Computed values

- (01-12)-oriented InF$_3$ surface, reaction In(acnac)2* + F* + Hacnac(g) → In(acnac)3* + HF(g) (acnac = 4-iminopent-2-en-2-olate) at a top In atom (originally bonded to 6 F), in-plane supercell area: 1.17 nm2: r2SCAN+rVV10 (remark: not checked against measurements; a state may be metastable; crowded by its periodic images) ΔE$_{rxn}$ for the ligand-uptake step 0.66 eV
- Ba,W-codoped polar orthorhombic HfO$_2$ (Pca2₁) with 3.12% Ba and 3.12% W on the cation sites, all stresses relaxed to zero, one SQS model Hf$_{30}$BaWO$_{64}$, homogeneous (not domain-wall) switching with polar and spacer layers swapped: HSE06 on r2SCAN+rVV10 geometries (remark: not checked against measurements; may be too low, as this method's own top may lie elsewhere) ferroelectric switching barrier 28.3 meV per formula unit
- amorphous indium zinc oxide with an atomic In:Zn ratio of 1:2, O atom (neighbours Zn at 1.93 Å (which has 4 O), Zn at 2.01 Å (5 O), Zn at 2.10 Å (4 O), In at 2.14 Å (5 O); 2.03 Å from the defect) at an O vacancy (charge +2; the missing O was bonded to 2 In and 2 Zn; nearest metals In at 2.4 Å, In at 2.4 Å, Zn at 2.5 Å, Zn at 2.5 Å and Zn at 2.8 Å): LAK ΔSCF on r2SCAN geometries (remark: not checked against measurements; a learned potential made the glass; includes a lasting rearrangement of the glass; without the cell's charged background, about 0.2 eV higher per unit of positive charge) O 1s chemical shift in binding energy, referenced to the average of all O sites in the defect-free film 0.61 eV
- Zn at the Σ5 symmetric tilt grain boundary with [001] tilt axis and (310) GB plane in bcc W, most favorable segregation site, 1 solute per 0.79 nm²: r²SCAN minimum Zn-W distance from the solute 2.58 Å, Bader charge on the Zn solute atom -0.16 e, atomic volume of the Zn solute (Voronoi) 16.6 Å3
- the reaction SiH2Cl2* → SiHCl2* + H* on Ni/Si-terminated NiSi(111) precovered with 1.3 iPr-amd per nm², 1.54 nm² cell, iPr-amd: N,N'-diisopropylacetamidinate: rev-vdW-DF2 (remark: this method missed its lab check on clean surfaces' barriers; the saddle is mainly another motion than the bond's breaking; the clean surface's cell may differ in width) coverage-induced shift of the transition-state energy from its clean-surface value, both relative to the gas phase -0.11 eV
- AlSc (Pm-3m, cubic), zirconium diffusion via vacancies, substituting for Sc, as a complex with a vacant Sc site: RPBE on r2SCAN geometries (remark: the same calculation in r2SCAN missed its lab check; the whole cell distorts, so it may depend on the cell's size) E$_a$ for diffusion at constant c$_v$ 1.30 eV
- bare Rh(111), O atom (bonded to W, and to Rh of the surface) of intact adsorbed WOCl4, coverage 1.01 per nm²: RPBE ΔSCF on r2SCAN+rVV10 geometries (remark: its lab check passed, but had no case like this; partly dissociated, with a bond stretched by over 18%; at best metastable, as a reacted form is lower) O 1s BE (vs. E$_F$, one-point calibration to experiment) 530.55 eV
- zinc-blende GaAs (F-43m), B on Ga's site next to a vacancy of As, charge 0, spin 1/2, about Cs symmetry, nucleus: As with 4 Ga at 2.45 to 2.46 Å, 5.87 Å from the atom with the most spin, mean of 2 alike: HSE06 (remark: this charge is never the stable one; the isotropic part lacks core polarization; in a test radical the isotropic part was over 25% off the all-electron value) isotropic part of the ⁷⁵As hyperfine interaction 80.9 MHz, ⁷⁵As anisotropic HFCC (A∥ − A$_{iso}$)/2 5.97 MHz
- amorphous indium zinc oxide with an atomic In:Zn ratio of 5:1, O atom (bonded to 4 In; 2.95 Å from the defect) at an O vacancy (charge 0; the missing O was bonded to 3 In; nearest metals In at 1.8 Å, In at 1.9 Å, In at 2.2 Å, Zn at 3.4 Å and Zn at 3.5 Å): HSE06 on r2SCAN geometries (remark: such values missed their lab check; a learned potential made the glass; it may ionize in a larger cell; includes a lasting rearrangement of the glass) NQCC C_Q for ¹⁷O -2.91 MHz
- C-type Y$_2$O$_3$, germanium-on-yttrium substitution adjacent to a nitrogen-on-oxygen substitution, charge +3, spin 1/2, on the Y site with 6 O at a mean 2.28 Å, about C1 symmetry, nucleus: Y with 6 O at 2.18 to 2.42 Å, 3.3 Å from the atom with the most spin: DD-PBE0 on HSE06 geometries (remark: the isotropic part lacks core polarization) A$_{iso}$(⁸⁹Y) -6.20 MHz, anisotropic ⁸⁹Y hyperfine parameter b (A∥ = a + 2b) -1.12 MHz
- neutral hydrolysis of the Ti–N bond of TiF$_3$-NHTi(OH)$_3$ (a model cluster for the oxidized titanium nitride surface) in water, hydrolytic cleavage in neat water with 3 additional explicit waters: ωB97M-V/SMD//B3LYP-D4 (remark: this method missed its lab check; the metal has fewer neighbors than in many solids, so may react far more easily than its film; the metal may hold too few waters; ωB97M-V's barriers on metals are below measured ones; forms with a further bridge, which can be much lower, were left out) activation free energy at 25 °C (largest rise from the reactants or any earlier minimum) 30.3 kJ mol⁻¹, log10 of the per-bond transition state theory rate in s⁻¹ at 25 °C in pure H2O 7.5
- adsorbed MoI$_4$ reacting with adsorbed H to give adsorbed MoI$_3$ plus adsorbed HI on the Si-terminated (110) surface of Mo$_3$Si precovered with 14.8 H per nm², periodic surface cell of 1.35 square nanometres: optB88-vdW//rev-vdW-DF2 (remark: the same calculation in rev-vdW-DF2 missed its lab check on clean surfaces' barriers; the barrier may be far too high, as the path may not begin at the reactant's lowest pose; the layer rearranges into a higher form than its reference, and a lower one may exist; only an estimate, as no saddle converged) coverage-induced shift of the transition-state energy from its clean-surface value, both relative to the gas phase 1.79 eV
- α-cristobalite SiO2(101) with 4.9 single silanols per nm², band of the Mo-H stretch of MoH bonded to three Cl and O (one mode per cell) at the reacting site after the step O-MoCl4* + SiH4 → O-MoHCl3* + SiH3Cl (earlier: MoCl5 binds at O-H and loses Cl as HCl), 1.6 nm² cell: r2SCAN+rVV10 (remark: such values missed their lab check in r2SCAN+rVV10; noisy force constants; the product may have lower forms) harmonic wavenumber 1993 cm⁻¹, anharmonicity-corrected wavenumber (Morse model) 1928 cm⁻¹, ν̃_harm with H replaced by ²H 1418 cm⁻¹
- ZnSe, lithium-on-zinc substitution, charge -1, Td symmetry, atom: the defect's Li, with 4 Se as neighbours: r²SCAN highest local vibrational mode (LVM) frequency with only this atom allowed to move 375 cm⁻¹, middle principal Einstein frequency of the atom with the rest of the lattice held fixed 370 cm⁻¹, lowest principal Einstein frequency of the atom with the rest of the lattice held fixed 369 cm⁻¹
- CuAu-I ordered InGaAs2 (P-4m2), Si on Ga's site next to a vacancy of In, In and Ga in alternate (001) planes (the real alloy is mostly random), charge 0, C1 symmetry, local vibrational mode: the 2nd highest of 3: r²SCAN (remark: a nearby empty level may soften the modes too much) harmonic vibrational frequency shift on substituting ³⁰Si for the defect's ²⁸Si -9.4 cm⁻¹
- pristine (001) facet of monoclinic-phase WO$_3$, ordered monolayer of the phosphonic acid C11H26NO3P (R-PO(OH)2 → RPO3H* + H*, R = 11-aminoundecyl, H* on a surface anion), grafting density 3.69 molecules/nm², 2 per simulation cell: r2SCAN+rVV10 on rev-vdW-DF2 geometries (remark: this kind of calculation missed its lab check; such changes were mostly too negative; protons moved, so the layer isn't quite the equation's product) coating-induced work function change Δφ from the vacuum level shift under flat-band conditions -1.74 eV
- superlattice of alternating (001) layers of rock-salt MgO and ZnO, P4/mmm phase, 1/1 cation-layer periodicity, no external stress: GGA-PBEsol (remark: not checked against measurements) lowest optical phonon frequency ω(Γ) for the 8-atom cell with no LO-TO correction 144 cm⁻¹, highest zone-centre optical phonon frequency in the 8-atom cell without LO-TO splitting 497 cm⁻¹
- NH$_2$/NH-terminated amorphous Si$_3$N$_4$ (4.3 NH$_2$/nm², 4.3 NH/nm²), band of the antisymmetric N-H stretch of NH2 bonded to Si (the higher in wavenumber of 2 such; one mode per cell) at the reacting site before the step N-H* + Hf(NMe2)4 → N-Hf(NMe2)3* + HNMe2, slab model with a cell area of 1.2 nm²: GGA-PBEsol (remark: not checked against measurements; one small patch, and a learned potential made the glass; rough, from few k-points) IR band intensity per simulation cell (sum over both field directions parallel to the surface) 74 km/mol
- Mo (Im-3m), Mn-N pair (Mn on Mo's site and interstitial N), 108-site supercell, 1.85 Å apart, sharing 4 host neighbours, N beside 5 Mo: PBEsol on rescaled r2SCAN geometries (remark: not checked against measurements; the functionals find different magnetic states; the interaction reaches far, so further shells and periodic images may matter) binding energy E$_b$ (positive values indicate an attractive interaction) 0.978 eV
- surface reaction Si$_3$H$_8$* → SiH$_3$SiHSiH$_3$* + H* over CoSi(100) (Co/Si termination) at a Me-amd coverage of 3.2 per nm², 1.56 nm² cell, Me-amd: N,N'-dimethylacetamidinate: harmonic transition-state theory on RPBE//rev-vdW-DF2 (remark: the layer rearranges into a lower form than its reference; the layer has a lower arrangement that the search missed; the barrier may be far too high, as the path may not begin at the reactant's lowest pose) 300 °C reverse rate constant per site at unit coverages, log10(k/s⁻¹) -0.2
- SiI$_2$OH adspecies on the Si termination of Mo$_5$Si$_3$(110): optB88-vdW//rev-vdW-DF2 (remark: the same calculation in rev-vdW-DF2 missed its lab check; some starts fell apart, so it may be short-lived) ΔE$_f$ [H$_2$O(g)/SiH$_4$(g)/HI(g)/H$_2$(g) reference] -3.89 eV
- Ga substituting for As near the interface of Al$_2$O$_3$ with As-terminated GaAs(001), 6.5 Å into the GaAs from interface 2, the lower As-terminated (001) face of GaAs against Al2O3, at a site bonded to 4 Ga: HSE06 (remark: one site in one model; this method missed its lab check) (-1/-2) charge transition level above the VBM of GaAs 0.80 eV, trap depth below the GaAs conduction band edge, -1/-2 transition 0.45 eV, thermodynamic transition level ε(-1/-2) relative to the valence band maximum of amorphous Al$_2$O$_3$ 4.48 eV, (-1/-2) charge transition level below the CBM of amorphous Al$_2$O$_3$ 0.96 eV
- NiSi$_2$ (Fm-3m, cubic), solute Be atoms, chemical-potential range limited by precipitation of the pure elements or by vacancies forming spontaneously, without other compounds as competing phases: optB86b-vdW on r2SCAN geometries (remark: the same calculation in r2SCAN missed its lab check; this route is in doubt) Ni-rich equilibrium activation enthalpy of diffusion via V_Si, with its most stable site as the zero of energy 1.57 eV, activation energy for Si-vacancy-mediated diffusion at equilibrium under Si-rich conditions, referenced to the most stable site 2.06 eV
- amorphous In-Ga-Zn-O (In:Ga:Zn = 5:1:3), O atom (neighbours Ga at 1.82 Å (which has 3 O), Ga at 1.83 Å (4 O), Zn at 2.08 Å (5 O); 3.19 Å from the defect) at an O vacancy holding one H (charge 0; as H on metal; the missing O was bonded to 1 Ga and 2 Zn; nearest metals Zn at 1.6 Å, Zn at 2.0 Å, Ga at 2.3 Å, In at 3.1 Å and Ga at 3.4 Å): HSE06 on r2SCAN geometries (remark: not checked against measurements; a learned potential made the glass; it may ionize in a larger cell; this form is never the stable one in HSE06) isotropic component of the ¹⁷O hyperfine tensor -57.3 MHz, smallest-magnitude principal value of the ¹⁷O hyperfine tensor -48.4 MHz, intermediate-magnitude principal value of the ¹⁷O hyperfine tensor -49.0 MHz, principal ¹⁷O HFCC (largest in magnitude) -74.4 MHz